Calculated properties

With PET-OMat-S (machine-learned potential), we obtain for MgPb₂SSe₂ [P-3m1] a V/N of 25.9 Å³ per atom.
Calculations on Ta₃V₃GaGe [R3] with PET-OMAD-S (machine-learned potential) yield a V/N of 15.0 Å³ per atom.
Calculations on diamond-structure silicon (at 1.5 GPa) with DFT-HSE06 yield a theoretical bandgap energy of 1.11 eV. Experiment gives Si (crystalline, Fd-3m) at ambient pressure a band gap of 1.1 eV.
With DFT-PBEsol, we obtain for GaScB2N4 [Cm] (on the lattice of GaAlB2N4) (remark: without LO-TO splitting) a highest Γ-point phonon frequency of 1068 cm-1.
With DFT-PBEsol, we obtain for PdTe2 [Pbca] (at 1 GPa) (remark: doubtful) an enthalpy difference with respect to the pyrite-type structure of -5.570 meV per atom.
With DFT-PBEsol, we obtain for ordered Ta₀.₂₅Nb₀.₇₅P [Cc] (ordered, space group Cc, 50% unlike pairs) an energy per atom referenced to the C2 atomic arrangement of 0.201 meV per atom.
Calculations on tantalum phosphide [P-6m2] (under biaxial strain of +2.4% in the (0001) plane, other dimensions fixed) with DFT-r2SCAN yield a lowest zone-centre optic mode frequency (negative when imaginary) of 292.5 cm-1.
With rSCAN, we obtain for PbHgS₂ [R-3m] a V/N of 23.7 Å³ per atom.
Calculations on Li2MgSn [P4/mmm] with DFT-PBE yield a DOS near EF (about ±0.2 eV) of 0.268 states/eV per atom, a G_VRH of 20.25 GPa, a VRH Young's modulus of 50.29 GPa, an elastic modulus C11 of 74.43 GPa, an elastic modulus C12 of -2.94 GPa and an elastic modulus C13 of 28.29 GPa.
Calculations on SrZrZn₄Sb₄ [P2/m] with DFT-r2SCAN yield a theoretical bandgap energy of 0.00 eV.
With GFN1-xTB (tight binding), we obtain for SnSi3C4 [R3m] a DOS near EF (about ±0.2 eV) of 0.190 states/eV per atom.
Calculations on Na2CO3 [C2/m] (-2.4% biaxial strain in the (001) plane) with DFT-PBE yield a largest Na–ligand distance in the first coordination shell of 2.664 Å and an out-of-plane strain normal to (001) of 2.671 %.
Calculations on PbZnSe₂ [P3m1] with DFT (LDA) (remark: doubtful: it includes the strain energy of another functional's geometry) yield a heat of formation of -0.41 eV/atom.
With DFT-PBE, we obtain for Ta₂TiC₃ [Immm] (-0.5% isotropic strain within the (010) plane) a largest Ti–ligand distance in the first coordination shell of 2.222 Å and an out-of-plane strain normal to (010) of 0.168 %.
Calculations on O3-NaVS2 [R-3m] with DFT-PBEsol (remark: not the ground state) yield a lowest zone-centre optic mode frequency (negative when imaginary) of 147.8 cm-1.
With PBE+U, we obtain for CuNiGaF₆ [P321] a net spin moment of 0.22 μB/atom.